Formula; Space group; Method; Remark; Result; experimental value
rhombohedral CdGaSbTe; R3m; r²SCAN+rVV10; -; "ECS flatness 1; weighted surface energy of the Wulff shape 0.49 J m⁻²"; -
Cu2ZnSiS4; Pmn21; r²SCAN+rVV10; -; "ECS flatness 1.35; weighted surface energy of the Wulff shape 0.586 J m⁻²; formation energy E_f of 5 nm NPs -0.586 eV atom⁻¹"; -
farringtonite Mg3(PO4)2; P21/c; r²SCAN; -; "ECS flatness 1.03; Wulff area fraction of the main facet family 50 %; weighted surface energy of the Wulff shape 0.91 J m⁻²"; -
orthorhombic MgHgSe2; Pmn21; r²SCAN+rVV10; -; "ECS flatness 1.36; weighted surface energy of the Wulff shape 0.42 J m⁻²"; -
orthorhombic Ca3Co2O7; Cmc21; r²SCAN; -; ECS flatness 1.08; -
monoclinic CdSnSbP; Cc; r²SCAN+rVV10; -; ECS flatness 1.126; -
monoclinic Ag2HgGeTe2Se2; C2; r²SCAN+rVV10; -; "ECS flatness 1.167; weighted surface energy of the Wulff shape 0.38 J m⁻²"; -
wurtzite-derived ZnTiN2; -; r²SCAN; -; "ECS flatness 1.02; weighted surface energy of the Wulff shape 1.894 J m⁻²"; -
wurtzstannite Cu2CdGeS4; -; r²SCAN+rVV10; -; "ECS flatness 1.472; Wulff area fraction of the main facet family 40 %; weighted surface energy of the Wulff shape 0.54 J m⁻²"; -
wurtzite CdS; -; r²SCAN+rVV10; -; "ECS flatness 1; weighted surface energy of the Wulff shape 0.634 J m⁻²"; -
wurtzite ZnTe; -; r²SCAN+rVV10; -; "ECS flatness 1; weighted surface energy of the Wulff shape 0.47 J m⁻²"; ZnTe (F-43m): surface energy = 0.56 J/m² ((110) face, fracture energy, fracture experiments)
BaSrPrNbO6; P21; r²SCAN+rVV10; -; ECS flatness 1.04; -
triclinic Ba6Nb5S17; P1; r²SCAN; -; "ECS flatness 1.09; Wulff area fraction of the main facet family 19 %"; -
Cu2SiSe2S; Cmc21; r²SCAN+rVV10; -; "ECS flatness 1.46; Wulff area fraction of the main facet family 32 %; weighted surface energy of the Wulff shape 0.456 J m⁻²; formation energy E_f of 5 nm NPs -0.323 eV atom⁻¹"; -
tetragonal Sr2YNiPO3; P4/nmm; r²SCAN; -; "ECS flatness 1; relative area of the {001} form in the equilibrium morphology 1.6 %"; -
orthorhombic CdZn2TeSe2; Cmc21; r²SCAN+rVV10; -; "ECS flatness 1.02; Wulff area fraction of the main facet family 24 %; weighted surface energy of the Wulff shape 0.488 J m⁻²; formation energy E_f of 5 nm NPs -0.588 eV atom⁻¹"; -
orthorhombic InGaN2; Pmc21; r²SCAN; -; "ECS flatness 1.12; weighted surface energy of the Wulff shape 1.741 J m⁻²; formation energy E_f of 5 nm NPs -0.153 eV atom⁻¹"; -
HgCd2Se2S; Cmc21; r²SCAN+rVV10; -; "ECS flatness 1.023; Wulff area fraction of the main facet family 28 %; weighted surface energy of the Wulff shape 0.44 J m⁻²; formation energy E_f of 5 nm NPs -0.462 eV atom⁻¹"; -
beta-SnB4O7; -; r²SCAN; -; "ECS flatness 1.123; Wulff area fraction of the main facet family 36 %; weighted surface energy of the Wulff shape 0.66 J m⁻²; formation energy E_f of 5 nm NPs -2.319 eV atom⁻¹"; -
monoclinic CuSi2P3; Cc; r²SCAN; -; ECS flatness 1.04; -
rhombohedral Hg2TeS; R3m; r²SCAN+rVV10; with most of the surface rearranged; "ECS flatness 1; Wulff area fraction of the main facet family 64 %"; -
ThP2N4; C2; r²SCAN; with most of the surface rearranged; "ECS flatness 1.103; weighted surface energy of the Wulff shape 1.01 J m⁻²"; -
rhombohedral Sr2Co3O8; R-3m; r²SCAN; -; "ECS flatness 1; weighted surface energy of the Wulff shape 0.782 J m⁻²"; -
orthorhombic Ge3SiTe4; Pmn21; r²SCAN+rVV10; -; ECS flatness 1.03; -
HgSb2; I4122; r²SCAN+rVV10; -; "ECS flatness 1; crystal elongation from the Wulff construction 1.18; equilibrium crystal shape (ECS) sphericity Ψ 0.93; formation energy E_f of 5 nm NPs 0.161 eV atom⁻¹"; -
trigonal Zn5Te4Se; P3m1; r²SCAN+rVV10; -; ECS flatness 1; -
orthorhombic Ag2SnTe2S; Cmc21; r²SCAN+rVV10; -; "ECS flatness 1.5; Wulff area fraction of the main facet family 39 %; weighted surface energy of the Wulff shape 0.322 J m⁻²"; -
triclinic AgZn3InS5; P1; r²SCAN+rVV10; -; "ECS flatness 1.21; Wulff area fraction of the main facet family 20 %"; -
Mg2CdZn2Se5; Imm2; r²SCAN+rVV10; -; ECS flatness 1.05; -
trigonal Hg5SeS4; P3m1; r²SCAN+rVV10; -; "ECS flatness 1; weighted surface energy of the Wulff shape 0.336 J m⁻²"; -
tetragonal MnSn4Se5; I4; r²SCAN; -; "ECS flatness 1; weighted surface energy of the Wulff shape 0.19 J m⁻²"; -
LiNbO3-type FeScO3; -; r²SCAN; -; ECS flatness 1.05; -